First-principles data

When a free-standing (011)-oriented film of polar orthorhombic HfO₂ (Pmn21, 5 cation layers thick) (indexed on a 3.4 × 5.1 × 3.8 Å cell, at -1.5% biaxial strain, bare, faces named by its polarization as cut) is calculated with r2SCAN+rVV10 (remark: not checked against measurements; the film left that phase as it relaxed, and what it became depends on the search), the mean metal–ligand bond distance ⟨d⟩ in metal layer 1 numbered from the positive polar face is 2.100 angstrom, the mean metal–ligand bond distance ⟨d⟩ in metal layer 2 numbered from the positive polar face is 2.111 angstrom, the mean metal–ligand bond distance ⟨d⟩ in metal layer 3 numbered from the positive polar face is 2.109 angstrom, the mean metal–ligand bond distance ⟨d⟩ in metal layer 4 numbered from the positive polar face is 2.111 angstrom and the mean metal–ligand bond distance ⟨d⟩ in metal layer 5 numbered from the positive polar face is 2.100 angstrom.